Calculated properties

* VPdS2 (space group P-6m2), (11-20) surface, 9.2 Å film: GGA-PBEsol theoretical band-gap energy 0.00 eV
* Ba₆Au₂Al (space group Fmmm), (100) facet, film thickness 8.5 Å: GGA-PBEsol theoretical band-gap energy 0.00 eV
* HgSb2 (space group I41/amd), (110) surface, 10.3 Å film: r²SCAN+SOC theoretical band-gap energy 0.00 eV
* Cs₂AsP₂ (space group C2/m): PBE0 theoretical band-gap energy 1.98 eV
* Au₂Ag₁₂In₅, slab cut parallel to the (100) plane, approximately 13 Å thick, indexed in the unit cell of the ordered structure: HSE06 hybrid DFT theoretical band-gap energy 0.00 eV
* laurionite-type BaHOCl, (010) facet, film thickness 11.9 Å: HSE06 hybrid DFT theoretical band-gap energy 5.62 eV
* Ge₄P₅N₃ (space group R3): PBEsol+D3(BJ) theoretical band-gap energy 0.00 eV
* SrCu3 (space group P63/mmc), (11-20) surface, 10.4 Å film: HISS theoretical band-gap energy 0.00 eV